HSE06 ΔSCF on r2SCAN+rVV10 geometries predicts that an Al atom (bonded to C, and to 2 O of the surface) of intact adsorbed AlMe on hydroxylated α-Al₂O₃(0001) termination with 15.3 μ-OH/nm² (adsorption density 0.73 nm⁻²) (remark: its lab check passed, but had no case like this; its calibration, in a metal, may not carry over; at best metastable, as a reacted form is lower; a bond of the surface opens) has an Al 2p3/2 core-electron binding energy (CEBE) from the adsorbate-free substrate's vacuum level on a scale anchored to one measured line of 75.98 eV.